At the DFT (r2SCAN) level, LaVO4 [I41/a] (on the lattice of LaTaO4) shows an average nearest-neighbor distance of 1.861 Å and a V-site bond length averaged over the 4 nearest neighbours of 1.730 Å.